Computed values

## monoclinic Au2 Rb1 Ta1 Te4 (P2, no. 3)
HSE06 results
calculated band gap: 1.23 eV

## rhombohedral Ca4 Fe1 O5 (R-3m, no. 166)
a learned potential, quasi-harmonic to first order, on a structure that the potential relaxed and DFT didn't results
thermal expansion along c at 300 K by a learned potential: 14.3 10⁻⁶/K

## rhombohedral Au3 I1 Te1 (R3m, no. 160)
HSE06 results
calculated least direct gap: 3.40 eV

## cubic Mn1 Pt1 Rh1 Zn1 (F-43m, no. 216)
r2SCAN results
formation energy: -0.59 eV/atom

## monoclinic Cr1 Cu1 F6 (P2₁/c, no. 14)
r²SCAN+U results
volume: 11.2 Å³/atom

## tetragonal Ba1 Fe1 O6 Ra1 W1 (P4₂/mmc, no. 131)
r²SCAN+U results
formation energy: -2.63 eV/atom

## hexagonal Na1 Se2 Ta1 (P6₃/mmc, no. 194)
r2SCAN results
shear modulus: 47 GPa
Young's modulus: 116 GPa

## trigonal B1 Pt9 (P-31m, no. 162)
r2SCAN results
bulk modulus: 258 GPa